DFT results

Crystal, System, Theory, Remark, Thermodynamic transition level ε(+2/0) relative to the valence band maximum of amorphous La2O3 [eV]
oxygen vacancy near the a-La2O3/a-SiO2 interface, "at a depth of 1.6 Å in amorphous SiO2 from interface 1, 2-fold coordinated by Si", HISS, one site in one model; the defect moves or rebonds away from this site; not converged with the cell's size; the same calculation in HSE06 missed its lab check, 3.03